First-principles data

Formula & Symmetry & System & Functional & Remark & Result \\
\hline
SnH$_2$F$_2$ & P2$_1$ & In-on-Sn substitution, substituted fraction x = 1/6 & DD-RSH-CAM & doubtful & calculated widest gap near the Fermi level 3.397 eV \\
Ga$_2$RhSc$_3$(110) surface & P4/mmm & 4.6 Å slab & r2SCAN+D3(BJ)-ATM & - & surface energy 1.57 J/m² \\
Sc$_6$CN$_2$ & - & film with its surfaces parallel to the (100) planes, ≈14-Å-thick layer, indices in the ordered crystal's lattice basis & HSE06 & - & density of states within about 0.2 eV of the Fermi level 0.493 states/eV per atom \\
ordered Hg$_{0.6}$Zn$_{0.4}$Te(100) surface & Imm2 & 8.9 Å slab & r2SCAN+D4 & doubtful: it includes the strain energy of another functional's geometry & surface energy 0.28 J/m² \\